Calculated properties

1. Y3AlO6 in Cmc21: HSE (remark: without LO-TO splitting) highest zone-center phonon frequency 760 cm-1